{"compound": "free pair of neutral germanium and lanthanum atoms", "system": "lowest electronic state found, interaction energy divided by the bare nuclear Coulomb repulsion", "method": "scalar-relativistic r2SCAN", "remark": "not checked against measurements", "screening function (0.7 Å apart)": 0.0224, "screening function (0.8 Å apart)": 0.0154, "screening function (0.9 Å apart)": 0.0107}
{"compound": "an isolated pair of neutral N and Lu atoms", "system": "lowest electronic state found, the interaction energy over the bare nuclei's repulsion", "method": "scalar-relativistic r2SCAN", "remark": "not checked against measurements", "screening function (0.2 Å apart)": 0.222, "screening function (0.25 Å apart)": 0.168, "screening function (0.3 Å apart)": 0.131, "screening function (0.35 Å apart)": 0.103, "screening function (0.4 Å apart)": 0.0809, "screening function (0.45 Å apart)": 0.0643}
{"compound": "free pair of neutral helium and beryllium atoms", "system": "lowest electronic state found, interaction energy divided by the bare nuclear Coulomb repulsion", "method": "scalar-relativistic r2SCAN", "remark": "not checked against measurements", "screening function (1.2 Å apart)": 0.0272, "screening function (1.3 Å apart)": 0.0238, "screening function (1.4 Å apart)": 0.0212, "screening function (1.5 Å apart)": 0.0190, "screening function (1.6 Å apart)": 0.0170, "screening function (1.8 Å apart)": 0.0131}
{"compound": "an isolated pair of neutral Ne and P atoms", "system": "lowest electronic state found, the interaction energy over the bare nuclei's repulsion", "method": "scalar-relativistic r2SCAN", "remark": "not checked against measurements", "screening function (0.8 Å apart)": 0.0322, "screening function (0.9 Å apart)": 0.0216, "screening function (1 Å apart)": 0.0148, "screening function (1.1 Å apart)": 0.0104, "screening function (1.2 Å apart)": 0.00756, "screening function (1.3 Å apart)": 0.00567}